First-principles data

## In3TaO4 (Imm2)
vdW-DF-C09 results
remark: doubtful: it relaxed to a cell whose proportions differ from the given one's by over 8%
average volume per atom: 19.2 A^3/atom

## Rb2ZrBr6, thin (111)-oriented layer, ~12 Å thick, indexed on the ordered crystal's axes, outermost Rb replaced by Cs
HISS results
ionization potential: 7.37 eV

## Ca2PbBr6, neutral antisite lead on the calcium sublattice in a sheet, 27-atom simulation cell
r²SCAN results
theoretical widest DOS gap near the Fermi level EF: 3.937 eV
theoretical energy gap between occupied and unoccupied states: 3.937 eV

## CaCr2Se4 (No. 10), neutral hydrogen interstitial, 28-atom simulation cell
r2SCAN+rVV10 results
total spin moment per cell: 25 Bohr magnetons
largest local magnetic moment (spin contribution): 3.215 Bohr magnetons

## Nb5Mo4Al(110) (No. 123), 9.1 Å thick
MACE-MPA-0 (machine-learned potential) results
surface energy: 2.26 J m-2

## NbFe4B2(100) (No. 65), 6.7 Å thick
HSE results
N(E) within ~0.2 eV of EF: 0.345 states/eV per atom
spin polarization near the Fermi level: 3.47 %
largest local magnetic moment (spin contribution): 3.135 Bohr magnetons

## Hf2Ge (I4/mcm), Si substituting for Ge, 1 in 8
r²SCAN results
N(E) within ~0.4 eV of EF: 0.386 states/eV per atom

## GeTiSe3 (No. 148), 2D form, 1 ML
rVV10 results
workfunction: 4.81 eV

## Ga7P2As2Sb3 (No. 1), gallium-site zinc (next to 4 Sb), 1 of 14 replaced
LDA results
remark: doubtful: it includes the strain energy of another functional's geometry
substitution energy: 0.40 eV

## ScZnIn(10-10) (No. 189), 13.1 Å thick
r2SCAN+SOC results
remark: doubtful: it includes the strain energy of another functional's geometry
surface energy: 1.19 J m-2

## Ir7Ga (No. 225)
GGA-PBEsol results
N(E) within ~0.4 eV of EF: 0.838 states/eV per atom

## Ti9Ge2Te16 (No. 160), distant dopant pair
r²SCAN results
N(E) within ~0.4 eV of EF: 0.485 states/eV per atom